Formula  Symmetry  Theory  Remark  E_form [eV per atom]  experiment
Ag4Li2InGa  P4/mmm  HSE06  -  -0.23  -
Na2KAs  Fm-3m  RPA@r²SCAN  -  -0.52  -
Zr2PtS3Se3  P3m1  rVV10  -  -1.13  -
Cu4YLa  F-43m  r2SCAN  -  -0.08  -
Ga3In2Sc2N7  R3m  r²SCAN+D3(BJ)-ATM  -  -0.69  -
Ti4O2PSe  P-6m2  LDA  doubtful: it includes the strain energy of another functional's geometry  -1.93  -
AgRbPo  P4/nmm  PBEsol  -  -0.45  -
Zn3HgCdSe5  Imm2  LDA  -  -0.54  -
scheelite strontium tungsten oxide  -  WC  -  -2.68  formation enthalpy -1635 kJ/mol (298 K)
Au2Cs3Cl2Br3  I4/mmm  PBEsol  -  -1.13  -
Al4PAsSb2  R3m  r2SCAN  -  -0.41  -
Ge3S4Se2  P3m1  rVV10  -  -0.21  -
InTi2N  R-3m  AM05  -  -1.25  -
Mo5Ti  Cmmm  RPA@r²SCAN  -  -0.12  -
Ge4S7Te  R3m  HSE06  -  -0.13  -
InZrY2N  P4/mmm  PBEsol  -  -1.04  -
ZnCd2BeTe4  R3m  SG4  doubtful: it includes the strain energy of another functional's geometry  -0.27  -
Zr3Sb2  R-3m  OFR2  -  -0.54  -
GaSrB2S2O4  P-1  r2SCAN  -  -1.95  -
GaAgHf4N2  P-6m2  HSE06  doubtful: it includes the strain energy of another functional's geometry  -1.03  -
NbScCa2O6  Fm-3m  rev-vdW-DF2  doubtful: it includes the strain energy of another functional's geometry  -3.25  -
ZnInAlS4  I-4  PBEsol  -  -0.84  -
VGeP  P4/nmm  PBEsol  -  -0.40  -
SrIn2Ag3  P6/mmm  PBEsol  -  -0.25  -
GaAgCsFrF6  F-43m  PBEsol+SOC  doubtful: it includes the strain energy of another functional's geometry  -2.42  -
Bi2InSc6S3  C2/m  PBEsol  -  -1.29  -
Sc4PS3  Pm-3m  PBEsol  -  -1.94  -
Sr9P5N  Cm  PET-OMat-S (machine-learned potential)  -  -0.94  -
WSi2C3  P3m1  PET-OMat-S (machine-learned potential)  -  0.11  -
ZnPdPt  I4mm  PBEsol  -  -0.42  -
AlTi2ZrB  P4/mmm  PBEsol  -  -0.37  -
PtCa2H4  I4/mmm  PBEsol  -  -0.66  -